Compound  Method  Remark  Result
a-In2O3–SiO2–WO3 (33.3 mol% In2O3, 40 mol% SiO2, 26.7 mol% WO3)  r2SCAN with HSE06's shift  a learned potential made the glass  calculated Tauc gap 4.11 eV; refractive index at 633 nm 1.866
amorphous Si79Al21 oxide  r2SCAN with HSE06's shift  a learned potential made the glass  calculated Tauc gap 6.87 eV; refractive index at 633 nm 1.492
a-Si0.69Mg0.31O0.68N0.68  r2SCAN with HSE06's shift  a learned potential made the glass  calculated Tauc gap 5.09 eV; refractive index at 633 nm 1.802
amorphous Ge37As6Te57  r2SCAN with HSE06's shift  a learned potential made the glass; this method failed a lab check: Tauc gap, between like materials  calculated Tauc gap 0.334 eV